Computed values

Calculations on substitutional bismuth neighboring a hydrogen interstitial defect in diamond cubic silicon (Fd$\bar{3}$m) (charge 0, C3v symmetry, local vibrational mode: the highest of 2, mainly a stretch of Si-H) with r²SCAN yield a H→D isotope shift of the defect's harmonic vibrational frequency of -519.9 cm⁻¹, a harmonic H/D frequency ratio with the defect's H replaced by D of 1.396 and a ²⁸Si→³⁰Si isotope shift of the harmonic frequency for one Si atom 1.54 Å from the defect's H of -1.6 cm⁻¹.
With r²SCAN, we obtain for interstitial H in 4H-SiC (P63mc) (4H polytype, charge -1, C3v symmetry, local vibrational mode: the 2nd highest of 2, 2-fold degenerate) a H→D isotope shift of the defect's harmonic vibrational frequency of -384.4 cm⁻¹ and a harmonic H/D frequency ratio with the defect's H replaced by D of 1.356.